According to r2SCAN+rVV10 with HSE06 band edges, a Ni dopant on an Ag site (NiAg) in orthorhombic potassium silver antimonide K₂AgSb (Cmcm) (Δμ at the growth limit of lowest defect ΔH_f) has a midgap formation energy of 0.86 eV.